{"formula": "Sn diffusion along the coincidence interface of Ir(111) with Ti-terminated TiN(111)", "case": "matched at 16:13 surface cells, rotated by 13.9°, TiN strained by 0.8% and 0.8%", "xc": "GGA-PBEsol", "remark": "the same calculation in r2SCAN missed its lab check; an idealized interface; metastable, as the host can rebuild around the defect", "relative energy of the substitutional Sn–vacancy pair on Ir sites, referenced to the most stable Sn state there [eV]": 1.03}